{"formula": "O vacancy with 2 added H atoms near the amorphous Al2O3/bixbyite In2O3(001) interface", "case": "1.2 Å into the amorphous Al2O3 from interface 1", "xc": "r²SCAN", "remark": "one site in one model; the passivant doesn't stay bonded at the defect; its depth differs with its charge; this method missed its lab check", "d(O-H), q = +4 [Å]": 0.996, "harmonic O–H stretching wavenumber in charge state +4 [1/cm]": 3119, "anharmonic ν(O-H), q = +4 [1/cm]": 2773, "harmonic O–deuterium stretch wavenumber, q = +4 [1/cm]": 2270, "anharmonic O-D stretch wavenumber at charge state +4 [1/cm]": 2090}